Formula  Symmetry  System  Method  Result  experiment
δ-WN  P-6m2  -  r²SCAN  lattice constant a 2.854 Å; lattice constant c 2.887 Å  a = 2.899, c = 2.832 Å (MoC type, hexagonal)
H4 I1 Na1 O2  P-1, no. 2  Te dopant on an I site (TeI), 1 in every 6 substituted  HSE06  lattice constant a 6.013 Å; lattice constant b 7.248 Å; lattice constant c 7.098 Å; mean distance from the doped site to its 4 nearest neighbours 2.698 Å; change in volume per atom 0.001 %  -
Ag1 Cl1  R3m, no. 160  -  r²SCAN  lattice constant a 4.270 Å; lattice constant c 40.78 Å  -
Al1 Si1 Y1  P-62m, no. 189  -  r²SCAN  lattice constant a 7.006 Å; lattice constant c 4.126 Å; density 4.090 g/cm³; mean distance to the nearest neighbour 2.692 Å; shortest distance between two atoms 2.660 Å  -
H1 I1 S1 Tl2  P4mm, no. 99  As dopant on a S site (AsS), 1 in every 6 substituted  r²SCAN  lattice constant a 5.919 Å; lattice constant c 4.249 Å; mean distance from the doped site to its nearest neighbour 1.529 Å; change in volume per atom -0.338 %  -
O2 Si1  C2/m, no. 12  -  r²SCAN  lattice constant a 11.80 Å; lattice constant b 8.932 Å; lattice constant c 4.839 Å  -
Fe1 Lu1 N1 O1  P4/mmm, no. 123  -  PBEsol  lattice constant a 3.262 Å; lattice constant c 4.296 Å; density 9.473 g/cm³; mean distance to the nearest neighbour 2.148 Å; shortest distance between two atoms 2.148 Å  -
Fr1 Rb1 Sb3  Fmmm, no. 69  -  HSE06  lattice constant a 9.717 Å; lattice constant b 11.25 Å; lattice constant c 17.85 Å  -
Al2 As1 In2 P3  Fmm2, no. 42  -  r²SCAN  lattice constant a 8.089 Å; lattice constant b 8.119 Å; lattice constant c 11.48 Å  -
PdIn  Pm-3m  Sb substituting for In, 1 in 16  r²SCAN  lattice constant a 3.278 Å; mean distance from the doped site to its 8 nearest neighbours 2.873 Å; change in volume per atom 0.999 %  -
Be1 Cl3 Cs1  C2/m, no. 12  -  HSE06  lattice constant a 11.63 Å; lattice constant b 9.047 Å; lattice constant c 5.739 Å  -
Hf2 Ni2 Si3 Zr1  C2/m, no. 12  Ag dopant on a Ni site (AgNi) (site 1 of 2), 1 in every 12 substituted  r²SCAN  lattice constant a 9.876 Å; lattice constant b 3.852 Å; lattice constant c 12.94 Å; mean distance from the doped site to its 4 nearest neighbours 2.464 Å; change in volume per atom 1.082 %  -
Ca2 Ga4 Sn1 Zn3  C222, no. 21  Cd dopant on a Zn site (CdZn) (8-fold site), 1 in every 9 substituted  r²SCAN  lattice constant a 5.999 Å; lattice constant b 6.018 Å; lattice constant c 11.23 Å; mean distance from the doped site to its 8 nearest neighbours 2.924 Å; change in volume per atom 1.638 %  -
Ac1 Na1 Pb2 S4  I4/mmm, no. 139  Hg dopant on a Na site (HgNa), 1 in every 4 substituted  r²SCAN  lattice constant a 5.981 Å; lattice constant c 12.08 Å; mean distance from the doped site to its 6 nearest neighbours 3.085 Å; change in volume per atom 0.635 %  -
Ge1 Pd5 Pt1 Si2  Amm2, no. 38  Cd dopant on a Pd site (CdPd) (site 3 of 3), 1 in every 20 substituted  r²SCAN  lattice constant a 3.612 Å; lattice constant b 11.23 Å; lattice constant c 6.554 Å; mean distance from the doped site to its 11 nearest neighbours 2.831 Å; change in volume per atom 0.815 %  -
Pd1 Ti2 Zn1  I4/mmm, no. 139  Zr dopant on a Ti site (ZrTi), 1 in every 18 substituted  r²SCAN  lattice constant a 3.917 Å; lattice constant c 8.054 Å; mean distance from the doped site to its 12 nearest neighbours 2.846 Å; change in volume per atom 1.105 %  -
TiW2Mn  F-43m  Fe substituting for Mn, 1 in 8  r²SCAN  lattice constant a 6.143 Å; mean distance from the doped site to its 8 nearest neighbours 2.663 Å; change in volume per atom -0.070 %  -
Mo3 Re1 Se8  Imm2, no. 44  As dopant on a Se site (AsSe) (site 4 of 4), 1 in every 16 substituted  r2SCAN+D3(BJ)  lattice constant a 3.296 Å; lattice constant b 25.99 Å; lattice constant c 5.689 Å; mean distance from the doped site to its 3 nearest neighbours 2.515 Å; change in volume per atom -0.410 %  -
Pd1 Pt2 Y1  P4/mmm, no. 123  -  r²SCAN  lattice constant a 4.064 Å; lattice constant c 4.161 Å  -
Mg4 O7 Zn3  Imm2, no. 44  N dopant on an O site (NO) (site 4 of 7), 2.86% N-doped  r²SCAN  lattice constant a 3.002 Å; lattice constant b 4.220 Å; lattice constant c 20.99 Å; mean distance from the doped site to its 6 nearest neighbours 2.108 Å; change in volume per atom 0.136 %  -
Co1 Mg1 Ru1 Si1  F-43m, no. 216  -  r²SCAN  lattice constant a 5.807 Å  -
Al3 Pd1  P21/m, no. 11  -  PBEsol  lattice constant a 3.282 Å; lattice constant b 8.224 Å; lattice constant c 4.939 Å; β of the conventional cell 109.1 °  -
Cu1 Te4 Ti2  I41/amd, no. 141  Hf dopant on a Ti site (HfTi), 1 in every 8 substituted  r²SCAN  lattice constant a 8.071 Å; lattice constant c 11.41 Å; mean distance from the doped site to its 6 nearest neighbours 2.871 Å; change in volume per atom 1.289 %  -
Sn3S2Se4  P-3m1  P substituting for S, 1 in 8  r2SCAN+D3(BJ)  lattice constant a 3.792 Å; lattice constant c 18.13 Å; mean distance from the doped site to its 3 nearest neighbours 2.590 Å; change in volume per atom -0.780 %  -